Computed values

rev-vdW-DF2 run on solid La2(C2H12B2N)6 (C2H12B2N has SMILES [BH3-][N+]([BH3-])(C)C), molecular crystal, space group Pna21, 4 formula units per primitive cell, hypothetical packing copied from the Y analogue finished: volumetric mass density = 1.249 g/cm³, smallest lattice constant = 9.386 Å, second-longest unit-cell edge = 14.035 Å, maximum lattice parameter, max(a, b, c) = 28.600 Å
ωB97X-D3(BJ) run on reactant complex (RC) for the ligand-exchange reaction CuCl + GeH₄ → CuH + GeH₃Cl in the gas phase, singlet finished: Ge–Cl distance (bond formed in the reaction) = 4.47 Å, Mayer bond order of the Ge–Cl bond formed in the reaction = 0.03
r2SCAN+rVV10 run on one Ni atom adsorbed on the Au(111) slab with an applied equibiaxial tensile strain of 3% (remark: functionals disagree on its spin) finished: dTS(ad–Au), shortest, lowest-barrier hop = 2.43 Å, perpendicular height at the transition state for the most favourable hop, referenced to the clean surface's highest atom = 1.56 Å, Bader charge in the transition state (TS) of the easiest hop = 0.40 e, absolute Hirshfeld spin moment of the adatom at the saddle point of the easiest hop = 1.11 μ_B
rev-vdW-DF2 run on CNC(CH₃)NC + O → CNC(CH₂)NC + OH reaction with all species adsorbed on Ni(111) finished: length of the breaking C-H bond in the transition state = 1.49 Å, H···O distance in the TS geometry (bond making) = 1.20 Å, TS imaginary mode frequency with a frozen slab (absolute value) = 1333 cm-1, Bader charge on the adsorbate in the transition state (net) = -1.43 e, zero-point energy correction to the forward activation energy = -0.16 eV
r2SCAN+rVV10 run on a single B adatom on bare ZrN(100) (remark: the program warned about an electronic state) finished: dTS(ad–N), shortest, lowest-barrier hop = 2.31 Å, perpendicular height at the transition state for the most favourable hop, referenced to the clean surface's highest atom = 1.56 Å, Bader charge in the transition state (TS) of the easiest hop = -0.62 e, absolute Hirshfeld spin moment of the adatom at the saddle point of the easiest hop = 0.00 μ_B
PBE0-D3(BJ)/SMD//B3LYP-D4 with no outer waters and a literature proton hydration energy run on aqueous half-reaction [Cu(HO2)(H2O)5]²⁺ + e⁻ ⇌ [Cu(HO2)(H2O)4]⁺ + H2O, ligand, in any protonation state: peroxide (remark: the same calculation in ωB97M-V/SMD missed its lab check; the method's mean absolute error on like measurements is 0.38 V; a ligand is largely a radical, so the oxidation state is only formal) finished: E° vs SHE = 1.35 V
rev-vdW-DF2 run on elementary step RuCl₂(CO)₃* → RuCl₂(CO)₂* + CO* over the Al termination of RuAl(100) covered by an additional 14.9 Al atoms per nm², 1.07 nm² cell (remark: this method missed its lab check on clean surfaces' barriers; it may split as it lands; the layer is metastable; only an estimate, as no saddle converged; further bonds break past the saddle) finished: Ea from the adsorbed reactant = 0.87 eV
binary-encounter-Bethe (BEB) theory on G0W0 levels//ωB97X-D3(BJ) run on gaseous AlCl(PH3), name: chloro(phosphine)aluminium (remark: not checked against measurements) finished: electron impact energy at maximum σ_ion = 56 eV
PBEsol ΔSCF on r2SCAN+rVV10 geometries run on a-HfO₂ functionalized with OH at 6.7 groups/nm², C atom (bonded to O and 3 C) of intact adsorbed tBuOH, coverage 0.84 per nm² (remark: its lab check passed, but had no case like this; one small patch, and a learned potential made the glass) finished: C 1s core ionization energy (relative to the vacuum level of the surface with no adsorbate, calibrated using one experimental peak) = 291.88 eV
DFT-HSE06 run on In dangling bond (back-bonded to two P and one O) near the Al₂O₃/In-terminated InP(001) interface, 0.4 Å into the InP from interface 2, the lower cation-terminated (001) face of InP against Al2O3, total charge 0, reaction: In-H + H2O → In-OH + H2 (remark: one path at one site in one model; an end point may not be fully relaxed; not checked against measurements) finished: IS energy vs. isolated neutral passivated site + H₂O(g) = -0.29 eV, ΔETS relative to a lone neutral passivated DB and H₂O gas = 0.58 eV, final-state energy relative to the isolated neutral passivated site and gas-phase H₂O = -0.60 eV
LAK with a full core hole on r2SCAN geometries run on amorphous In-Ga oxide (In:Ga = 2:1), O atom (neighbours Ga at 1.92 Å (which has 5 O), In at 2.12 Å (6 O), In at 2.17 Å (5 O)), defect-free, quenched sample 7, 1 eV broadening, energy scale calibrated to ZnO's measured peak (remark: not checked against measurements; a learned potential made the glass) finished: absolute height of the 1st of 4 peaks in the oxygen K-edge absorption spectrum = 0.99 Mb, cross section at the 2nd of 4 maxima in the O K-edge NEXAFS = 0.67 Mb, σ_peak (O K-edge XAS, peak 3 of 4) = 0.81 Mb, cross section at the 4th of 4 maxima in the O K-edge XANES = 0.39 Mb
r2SCAN ΔSCF on r2SCAN+rVV10 geometries run on clean (101̄0)-oriented AlN surface, O atom (in C5H2F5O2; bonded to C, and to Al of the surface; accepting an H bond from O) of reacted hexafluoroacetylacetone (enol) (split into C5H2F5O2 (on Al and N) and F (on Al)), coverage 1.08 per nm² (remark: not checked against measurements; other products may be lower) finished: O 1s binding energy shift with respect to O bonded to C in Hhfac vapor = -2.05 eV, initial-state part of the O 1s shift (relative to O bonded to C in gaseous Hhfac) = -0.88 eV, final-state (screening) contribution to the O 1s core-level binding-energy shift relative to O bonded to C in gaseous Hhfac = -1.17 eV